Simulation summary

With GLLB-SC, we obtain for Sb2SSeTe (R3m) (+1.5% (0001) biaxial strain, out-of-plane dimension fixed) a calculated smallest direct gap of 0.931 eV.

With RPBE, we obtain for K4GeCS6 (Cm) (at the lattice parameters of Ag4GeCS6) a calculated smallest direct gap of 2.023 eV.